magnesium metavanadate (MgV2O6) (Pbcn, orthorhombic) | r2SCAN+U | magnetic moment per atom: 0.00 Bohr magnetons per atom
Ra3SiO5 (I4/mcm, tetragonal) | HSE06 | computed direct gap E_g^dir: 4.59 eV
NaMnW2O8 (P-1, triclinic) | r2SCAN | atomic volume: 11.6 Å^3/atom
CeRh2As (Pnma) | r2SCAN | computed bandgap: 0.00 eV